First-principles data

When Al3 Ge1 Mn3 Si2 (Fmm2) is calculated with HSE (remark: doubtful: it includes the strain energy of another functional's geometry), the alloy formation enthalpy from the I4mm parent compounds MnAlSi and MnAlGe is 8.149 meV atom⁻¹.